DFT-r2SCAN predicts that monoclinic Ga$_{2}$S$_{3}$ (No. 15) has an electronic permittivity of 5.57. When Ga2S3 (γ, F-43m) is measured, the electronic permittivity is 5.8 (298 K, infrared reflectivity).
DFT-HSE06 predicts that rhombohedral InMgS$_{2}$Br (No. 166) has a calculated band gap of 2.6 eV.